First-principles data

monoclinic-phase (001) HfO2 on top of a-SiO2, Si atom (bonded to 4 O at 1.58 to 1.73 Å; 2.6 Å from the defect's centre; 0.7 Å into the amorphous SiO2 from the interface) at an O vacancy (charge +2; 1.9 Å into the amorphous SiO2 from the interface) in a stack by r2SCAN ΔSCF on HSE06 geometries (remark: atoms' shifts narrowly missed their lab check; one small model of the interface; includes a wider rearrangement of the stack; the frozen core made Si's shifts 12% too large in test molecules; not converged with the cell's size) -> core-level Si 2p binding-energy shift (relative to the mean line inside the amorphous SiO2 without the defect) -0.18 eV